Calculated properties

At the RPBE on r²SCAN geometries level, K on W's site in W2C (P-31m) (rich limits set by the pure elements or spontaneous vacancies, ignoring other compounds) (remark: not checked against measurements) shows a solution energy (W-rich, K from bulk K) of 5.53 eV and a solution energy (C-rich, K from bulk K) of 5.48 eV.

According to PBEsol on HSE06 geometries, a Sb_N center in wurtzite aluminum nitride (P6_3mc, no. 186) (charge +1, spin 1/2, about C3v symmetry, nucleus: N with 4 Al at 1.87 to 1.90 Å, 3.07 Å from the atom with the most spin, mean of 3 alike) has an isotropic ¹⁴N hyperfine coupling a of 10.5 MHz, an axial ¹⁴N hyperfine coupling b (A∥ = a + 2b) of 3.87 MHz, a quadrupole coupling eQVzz/h of ¹⁴N of 0.37 MHz and a net spin on the atom (in its Voronoi cell) of 0.079 electrons.

According to LAK with a full core hole on r²SCAN geometries, an O atom (of a hydroxyl; neighbours In at 2.09 Å (which has 5 O), In at 2.28 Å (6 O); H at 0.977 Å; 0.98 Å from the defect) at interstitial H (charge +1; as a hydroxyl; nearest metals In at 2.4 Å, In at 2.6 Å, Ga at 2.7 Å, In at 3.1 Å and In at 3.3 Å) in amorphous multicomponent oxide with In, Ga and Zn cations in a mole ratio of 2:2:1 (broadening of 1 eV, energy axis shifted so the ZnO peak matches experiment) (remark: such values missed their lab check; a learned potential made the glass; includes a lasting rearrangement of the glass) has an onset of the O K-edge absorption (where the cross-section reaches 0.25 Mb) of 532.58 eV, a centroid of the O K-edge absorption (over 528 to 548 eV) of 539.35 eV, a peak energy of the O K-edge absorption (1st of 3 peaks) of 534.8 eV, a peak energy of the O K-edge absorption (2nd of 3 peaks) of 538.4 eV and a peak energy of the O K-edge absorption (3rd of 3 peaks) of 547.1 eV.

At the rev-vdW-DF2 level, HCOOH on Ru(0001) + 1.9 chd/nm² precoverage (1.59 nm² cell, chd: 1,3-cyclohexadiene) (remark: this method missed its lab check on clean surfaces) shows an adsorption energy (negative if bound) of -0.78 eV.

According to r²SCAN with half a core hole, an O atom (neighbours Ga at 1.80 Å (which has 4 O), Zn at 1.91 Å (4 O), Zn at 1.92 Å (5 O); 3.78 Å from the defect) at an O vacancy (charge 0; the missing O was bonded to 2 Ga and 1 Zn; nearest metals Ga at 1.0 Å, Ga at 2.0 Å, Zn at 2.4 Å, Zn at 3.1 Å and Zn at 3.6 Å) in amorphous In-Ga-Zn oxide (In:Ga:Zn = 1:3:6) (1 eV broadening, energy scale calibrated to ZnO's measured peak) (remark: not checked against measurements; a learned potential made the glass) has a peak cross-section of the O K-edge absorption (1st of 2 peaks) of 1.40 Mb and a peak cross-section of the O K-edge absorption (2nd of 2 peaks) of 0.41 Mb.

According to r²SCAN + T-matrix and Boltzmann transport, a Bi_Ga center in wurtzite gallium(III) nitride (P6_3mc, no. 186) (q = +2, without phonon-carrier scattering, orientational average) (remark: this method missed its lab check on dopants that give free carriers; the defect's scattering is probably a little low) has a lattice thermal conductivity at 300 K (1e17 defects/cm³) of 239 W/(m K), a lattice thermal conductivity at 300 K (1e18 defects/cm³) of 231 W/(m K), a lattice thermal conductivity at 300 K (1e19 defects/cm³) of 186 W/(m K), a lattice thermal conductivity at 300 K (1e20 defects/cm³) of 89.9 W/(m K) and a lattice thermal conductivity at 300 K (1e21 defects/cm³) of 28.3 W/(m K).

At the r²SCAN+rVV10 level, the reaction CH4(g) → CH3* + H* (dissociative adsorption; CH3 goes to the In adatom and H to the N rest atom) at an adatom and the nearest rest atom (bare In and bare N) on InN (000-1) surface, 2×2, In adatoms, otherwise adsorbate-free (surface cell area 1.30 nm²) shows a zero-point correction to the activation barrier (from the adsorbed state) of -0.17 eV, a zero-point correction to the transition-state energy (relative to the separated reactants) of -0.14 eV, a zero-point correction to the adsorption energy before reaction of 0.03 eV and a zero-point correction to the reaction energy (from the separated reactants to the product) of 0.06 eV.

At the PBE0-D3(BJ)//ωB97X-D3(BJ) level, the exchange reaction CrO2Cl2(g) + SiH2I2(g) → CrO2ClI(g) + SiH2ClI(g) (remark: not checked against measurements) shows an activation enthalpy at 298 K (from separated reactants, singlet path) of 90.1 kJ/mol.